Computed values

Compound	Space group	Case	Functional	Directionally averaged hole effective mass (harmonic mean) [m₀]
CaCdI4	P2/m	sheet, 1 layer	PBE+D3(BJ)	0.785